DFT results

Within PET-OMat-S (machine-learned potential), Al3GaB2As5P (#8) is found to have an isotropic shear modulus μ (Hill approximation) of 50.03 GPa, an isotropic Young's modulus in the Voigt–Reuss–Hill (VRH) scheme of 124.7 GPa, an ω_max(Γ) of the simulation cell of 594.0 cm⁻¹, a mixing energy relative to GaAl3B2P6 and GaAl3B2As6 in the Cm structure of 22.35 meV/atom, a Hill-averaged Poisson ratio of 0.246 and a H_V (empirical estimate) of 7.555 GPa. Within PET-OMat-S (machine-learned potential), Cd2Pt5Pd7Li2 (#121) is found to have an isotropic shear modulus μ (Hill approximation) of 43.97 GPa, an isotropic Young's modulus in the Voigt–Reuss–Hill (VRH) scheme of 120.0 GPa, an ω_max(Γ) of the simulation cell of 354.0 cm⁻¹ and a mixing energy relative to LiPt6Cd and LiPd6Cd in the P4/mmm structure of -14.05 meV/atom. ordered ZnSn0.5Si0.25Ge0.25O3 (#146) was studied in rigid-ion Morse (force field), where its isotropic shear modulus μ (Hill approximation) equals 101.9 GPa, its isotropic Young's modulus in the Voigt–Reuss–Hill (VRH) scheme equals 263.7 GPa, its C11 equals 365.7 GPa, its C12 equals 141.5 GPa, its C13 equals 134.8 GPa and its C33 equals 372.4 GPa. Within SevenNet-0 (machine-learned potential), ordered Hf0.5Zr0.5SO (#65) is found to have an isotropic shear modulus μ (Hill approximation) of 49.62 GPa, an isotropic Young's modulus in the Voigt–Reuss–Hill (VRH) scheme of 131.8 GPa, an ω_max(Γ) of the simulation cell of 606.5 cm⁻¹, a Hill-averaged Poisson ratio of 0.328, a longitudinal sound speed in the polycrystalline material of 5.750 km/s and a polycrystalline shear wave velocity of 2.908 km/s. ScZnAlO4 (R3m) was studied in DFT-LDA, where its isotropic shear modulus μ (Hill approximation) equals 73.96 GPa, its isotropic Young's modulus in the Voigt–Reuss–Hill (VRH) scheme equals 197.6 GPa, its C11 equals 305.1 GPa, its C12 equals 152.1 GPa and its C13 equals 141.8 GPa. Within vdW-DF-cx, rock-salt CaS (Fm-3m) is found to have an isotropic shear modulus μ (Hill approximation) of 42.79 GPa, an isotropic Young's modulus in the Voigt–Reuss–Hill (VRH) scheme of 104.1 GPa, a C11 of 141.9 GPa, a C12 of 20.85 GPa, a C44 of 33.83 GPa and a Hill-averaged Poisson ratio of 0.216. Within MACE-MPA-0 (machine-learned potential), ordered Cs0.5K0.5TlO (#2) is found to have an isotropic shear modulus μ (Hill approximation) of 9.22 GPa, an isotropic Young's modulus in the Voigt–Reuss–Hill (VRH) scheme of 23.63 GPa, an ω_max(Γ) of the simulation cell of 319.7 cm⁻¹, a mixing energy relative to KTlO and CsTlO in the C2/m structure of 14.35 meV/atom, a Hill-averaged Poisson ratio of 0.282 and a longitudinal sound speed in the polycrystalline material of 2.204 km/s. In4B4N4AsP3 (P3m1) was studied in PET-OMat-S (machine-learned potential), where its isotropic shear modulus μ (Hill approximation) equals 70.23 GPa, its isotropic Young's modulus in the Voigt–Reuss–Hill (VRH) scheme equals 175.9 GPa, its C11 equals 219.7 GPa, its C12 equals 62.77 GPa, its C13 equals 48.34 GPa and its C33 equals 317.4 GPa. Sn2Au7Rb2Cs2 (#160) was studied in PET-OMat-S (machine-learned potential), where its isotropic shear modulus μ (Hill approximation) equals 10.46 GPa, its isotropic Young's modulus in the Voigt–Reuss–Hill (VRH) scheme equals 28.33 GPa, its ω_max(Γ) of the simulation cell equals 166.1 cm⁻¹, its mixing energy relative to Cs4Au7Sn2 and Rb4Au7Sn2 in the R-3m structure equals 0.805 meV/atom, its Hill-averaged Poisson ratio equals 0.354 and its longitudinal sound speed in the polycrystalline material equals 2.393 km/s. BaSrTiNbO6 (F-43m) was studied in MACE-MPA-0 (machine-learned potential), where its isotropic shear modulus μ (Hill approximation) equals 88.98 GPa, its isotropic Young's modulus in the Voigt–Reuss–Hill (VRH) scheme equals 225.7 GPa, its ω_max(Γ) of the simulation cell equals 666.7 cm⁻¹, its mixing energy relative to Sr2TiNbO6 and Ba2TiNbO6 in the I4/m structure equals 8.344 meV/atom, its Hill-averaged Poisson ratio equals 0.268 and its longitudinal sound speed in the polycrystalline material equals 7.000 km/s. TaNb4C2N3 (#6) was studied in PET-MAD-S 1.6 (machine-learned potential), where its isotropic shear modulus μ (Hill approximation) equals 180.7 GPa, its isotropic Young's modulus in the Voigt–Reuss–Hill (VRH) scheme equals 440.7 GPa, its ω_max(Γ) of the simulation cell equals 616.8 cm⁻¹ and its mixing energy relative to Nb4TaN5 and Nb4TaC5 in the Amm2 structure equals -70.18 meV/atom. Within PET-OMat-S (machine-learned potential), Zn4CdMgS4Se2 (#21) is found to have an isotropic shear modulus μ (Hill approximation) of 25.72 GPa, an isotropic Young's modulus in the Voigt–Reuss–Hill (VRH) scheme of 67.35 GPa, an ω_max(Γ) of the simulation cell of 349.3 cm⁻¹ and a mixing energy relative to MgZn2S2Se and CdZn2S2Se in the I-4m2 structure of 0.120 meV/atom.